Calculated properties

At the HSE06 level, the Zr-Hf pair (Zr(La)–Hf(La)) in A-La2O3 (charge +1, spin 1/2, about Cs symmetry, nucleus: La with 7 O at 2.36 to 2.79 Å, 6.49 Å from the atom with the most spin, mean of 2 alike) (remark: this charge is never the stable one; the isotropic part lacks core polarization) shows a smallest-magnitude principal value of the HFC tensor A(¹³⁹La) of 13.7 MHz, an intermediate-magnitude principal value of the ¹³⁹La hyperfine tensor of 14.3 MHz and a largest-magnitude principal value of the HFC tensor A(¹³⁹La) of 14.7 MHz.